With HSE06 on r2SCAN geometries, we obtain for an O atom (bonded to 3 Ga at 1.83 to 2.08 Å) in a-InGaZnO4 obtained at a quenching rate of 270 K ps⁻¹ (pristine, quenched model 5) (remark: such values missed their lab check; a learned potential made the glass) a ¹⁷O QCC (C_Q) of 4.04 MHz.

Calculations on an O atom (bonded to 4 In at 2.17 to 2.24 Å) in amorphous 4:2:3 indium-gallium-zinc oxide (pristine, quenched model 2) with LAK on r2SCAN geometries (remark: such values missed their lab check; a learned potential made the glass) yield a ¹⁷O QCC (C_Q) of -1.98 MHz.

With r2SCAN meta-GGA, we obtain for an O atom (bonded to 2 Ga; 3.73 Å from the defect) at an O vacancy holding one H (charge +1; as H on metal; the missing O was bonded to 2 In, 1 Ga and 1 Zn; nearest metals Ga at 1.9 Å, Zn at 2.5 Å, In at 2.7 Å, In at 3.1 Å and In at 3.6 Å) in amorphous 3:2:1 indium-gallium-zinc oxide (remark: such values missed their lab check; a learned potential made the glass) a ¹⁷O QCC (C_Q) of 5.49 MHz and an EFG asymmetry parameter η of 0.11.

Calculations on an O atom (bonded to 1 In, 1 Ga and 1 Zn at 1.83 to 2.12 Å) in amorphous In-Ga-Zn oxide (In:Ga:Zn = 2:1:1) (defect-free, quenched sample 2) with r2SCAN meta-GGA (remark: such values missed their lab check; a learned potential made the glass) yield a ¹⁷O QCC (C_Q) of 4.95 MHz and an EFG asymmetry parameter η of 0.59.

With HSE06 on r2SCAN geometries, we obtain for an O atom (bonded to 4 Zn at 1.91 to 2.03 Å) in a-GaZnO (Ga:Zn = 1:5) (pristine, quenched model 2) (remark: such values missed their lab check; a learned potential made the glass) a ¹⁷O QCC (C_Q) of 2.13 MHz.

Calculations on an O atom (bonded to 1 In and 3 Zn; 3.93 Å from the defect) at an O vacancy (charge +2; the missing O was bonded to 1 In and 3 Zn; nearest metals In at 2.1 Å, Zn at 2.3 Å, Zn at 2.7 Å, Zn at 3.1 Å and Zn at 3.2 Å) in a-InZnO (In:Zn = 1:3) with LAK on r2SCAN geometries (remark: such values missed their lab check; a learned potential made the glass) yield a ¹⁷O QCC (C_Q) of 2.74 MHz.

With LAK on r2SCAN geometries, we obtain for an O atom (bonded to 3 In and 1 Zn; 3.48 Å from the defect) at an O vacancy holding one H (charge +1; as H on metal; the missing O was bonded to 3 In; nearest metals In at 2.1 Å, In at 2.1 Å, In at 2.6 Å, In at 3.3 Å and Zn at 3.5 Å) in amorphous 2:1:2 indium-gallium-zinc oxide (remark: such values missed their lab check; a learned potential made the glass) a ¹⁷O QCC (C_Q) of -2.71 MHz.

With LAK on r2SCAN geometries, we obtain for an O atom (bonded to 1 In, 2 Ga and 1 Zn at 1.90 to 2.11 Å) in amorphous In-Ga-Zn oxide (In:Ga:Zn = 3:1:2) (defect-free, quenched sample 2) (remark: such values missed their lab check; a learned potential made the glass) a ¹⁷O QCC (C_Q) of 3.06 MHz.

With LAK on r2SCAN geometries, we obtain for an O atom (bonded to 1 In and 3 Zn; 3.25 Å from the defect) at an O vacancy holding one H (charge +1; as H on metal; the missing O was bonded to 4 Zn; nearest metals Zn at 1.9 Å, Zn at 2.1 Å, Zn at 2.4 Å, Zn at 2.8 Å and Zn at 2.9 Å) in amorphous 1:1:4 indium-gallium-zinc oxide (remark: such values missed their lab check; a learned potential made the glass) a ¹⁷O QCC (C_Q) of -1.89 MHz.

With r2SCAN meta-GGA, we obtain for an O atom (bonded to 4 In; 3.16 Å from the defect) at interstitial H (charge -1; as H on metal; nearest metals In at 1.8 Å, In at 1.9 Å, Ga at 2.8 Å, Ga at 3.2 Å and In at 3.5 Å) in a-InGaO (In:Ga = 3:1) (remark: such values missed their lab check; a learned potential made the glass; usually not the lowest form at this charge) a ¹⁷O QCC (C_Q) of 3.10 MHz and an EFG asymmetry parameter η of 0.77.

Calculations on an O atom (bonded to 1 In and 3 Zn; 2.93 Å from the defect) at an O vacancy holding one H (charge +1; as H on metal; the missing O was bonded to 1 In and 3 Zn; nearest metals Zn at 1.9 Å, In at 1.9 Å, Zn at 2.1 Å, Zn at 2.6 Å and Zn at 3.3 Å) in a-InZnO (In:Zn = 1:1) with LAK on r2SCAN geometries (remark: such values missed their lab check; a learned potential made the glass) yield a ¹⁷O QCC (C_Q) of 1.29 MHz.

With LAK on r2SCAN geometries, we obtain for an O atom (bonded to 4 In; 2.64 Å from the defect) at interstitial H (charge -1; as H on metal; nearest metals In at 1.9 Å, In at 2.0 Å, In at 2.7 Å, In at 2.9 Å and In at 3.4 Å) in amorphous In-Zn oxide (In:Zn = 5:1) (remark: such values missed their lab check; a learned potential made the glass; usually not the lowest form at this charge; includes a lasting rearrangement of the glass) a ¹⁷O QCC (C_Q) of -2.77 MHz.